DFT results

## tetradymite-type Bi2Te2Se (R-3m)
r2SCAN+D3(BJ) results
hole effective mass (harmonic mean over directions): 0.180 m₀

## beta-Si3N4, (0001)-oriented surface, thickness t = 5.8 Å
PBE results
EA: 3.82 eV
measured: Si3N4 (amorphous): electron affinity 2.1 eV

## PdNiSi2 (palladium nickel silicide) (Pmm2, orthorhombic)
r2SCAN results
c: 4.888 Å

## Ta2O5 (Cmmm), (010) surface, 6.5 Å film
HSE06@PBE results
EA: 3.03 eV
measured: Ta2O5 (phase not stated): electron affinity 3.3 eV